Computed values

When Zr on Si's site in TiSi2 (space group Cmcm) (the lowest of the inequivalent sites, rich limits set by the pure elements or spontaneous vacancies, ignoring other compounds) is calculated with RPBE on r2SCAN geometries (remark: not checked against measurements), the dissolution energy of Zr from bulk Zr (Ti-rich) is 0.22 eV and the dissolution energy of Zr from bulk Zr (Si-rich) is 0.91 eV. We ran r²SCAN on an added Fe atom in a-Al2O3 (charge state -1, E_F at midgap, averaged over the lowest-energy site of each cell) (remark: not checked against measurements; a learned potential made the glass) and found that its E_sol (ref. bulk Fe) is 4.88 eV and its solution energy relative to an isolated Fe atom is 0.25 eV. When interstitial Be in IrSi (space group Pnma) is calculated with RPBE on r2SCAN geometries (remark: not checked against measurements), the solution energy of Be relative to bulk Be is -0.13 eV. When an added Mg atom in a-ZrB2 (seeded in the largest open-volume sites and relaxed, site-averaged) is calculated with PBEsol on r2SCAN geometries (remark: not checked against measurements; a learned potential made the glass), the E_sol (ref. bulk Mg) is 1.08 eV. We ran PBEsol on r2SCAN geometries on a Pt_{W} center in tungsten mononitride (space group #221) (rich limits from the elemental reference phases or the onset of spontaneous vacancy formation, neglecting secondary compound phases) (remark: not checked against measurements) and found that its dissolution energy of Pt from bulk Pt (W-rich) is 3.16 eV and its dissolution energy of Pt from bulk Pt (N-rich) is 2.07 eV. We ran r²SCAN on an Os_{Ta} center in ditantalum carbide (space group #164) (remark: not checked against measurements) and found that its solution energy of Os relative to bulk Os and bulk Ta is 2.03 eV. We ran r2SCAN on r2SCAN+rVV10 geometries on one Ar atom in amorphous phase of Ta3N5 (lowest-energy solute site in one amorphous cell, centred 2.13 Å from the nearest atom of the solute-free host, minimum solute–host separation r(Ar–N) = 2.63 Å) (remark: not checked against measurements; a learned potential made the glass) and found that its gas insertion energy E_ins (w.r.t. the free gas, negative for binding) is 1.74 eV. We ran r²SCAN on interstitial Mg in MoSi2 (space group I4/mmm) (remark: not checked against measurements; may not be converged with the cell's size; it pushes an atom of Si off its site) and found that its solution energy of Mg relative to bulk Mg is 5.85 eV. When a Li_{i} center in hafnium metal (space group #194) is calculated with optB86b-vdW on r2SCAN geometries (remark: not checked against measurements), the solution energy of Li relative to bulk Li is 2.87 eV. When a Cr_{Zr} center in zirconium boride (space group #191) (rich limits from the elemental reference phases or the onset of spontaneous vacancy formation, neglecting secondary compound phases) is calculated with PBEsol on r2SCAN geometries (remark: not checked against measurements; may not be converged with the cell's size), the dissolution energy of Cr from bulk Cr (Zr-rich) is 3.58 eV and the dissolution energy of Cr from bulk Cr (B-rich) is 0.34 eV. When a Ge_{Si} center in rhodium monosilicide (space group #62) is calculated with RPBE on r2SCAN geometries (remark: not checked against measurements), the solution energy of Ge relative to bulk Ge and bulk Si is 0.63 eV. We ran PBEsol on r2SCAN geometries on a Sb_{Si} center in dipalladium silicide (space group #189) (most stable of the symmetry-inequivalent sites) (remark: not checked against measurements) and found that its solution energy of Sb relative to bulk Sb and bulk Si is 0.95 eV. When an extra Re atom in amorphous Ta50N32O18 (relaxed from the largest voids, mean over sites) is calculated with PBEsol on r2SCAN geometries (remark: not checked against measurements; a learned potential made the glass; the glass settled further at some sites), the E_sol (ref. bulk Re) is 1.57 eV. When interstitial Cr in a-SiN:H with 20 at.% H (charge state +2, E_F at midgap, averaged over the lowest-energy site of each cell) is calculated with r2SCAN+rVV10 on r2SCAN geometries (remark: not checked against measurements; the glass is a bond-switching model; the guest binds to a flaw of the glass in some cells), the E_sol (ref. bulk Cr) is 1.86 eV and the solution energy relative to an isolated Cr atom is -1.89 eV. When He bound to the Ir vacancy in IrAl intermetallic (space group #221) (He with 8 Al and 6 Ir neighbors, including vacancy formation, chemical potentials from gaseous He and pure Ir) is calculated with r²SCAN (remark: not checked against measurements; the real crystal is probably full of vacancies, unlike this ideal one), the E_sol (no ZPE) is 2.28 eV and the solution energy E_sol including zero-point energy is 2.38 eV. When silver at the nitrogen position in NbN (space group #187) (chemical potentials bounded by the elemental phases or spontaneous vacancy formation, competing compounds not considered) is calculated with optB86b-vdW on r2SCAN geometries (remark: not checked against measurements), the dissolution energy of Ag from bulk Ag (Nb-rich) is 8.72 eV and the dissolution energy of Ag from bulk Ag (N-rich) is 11.39 eV.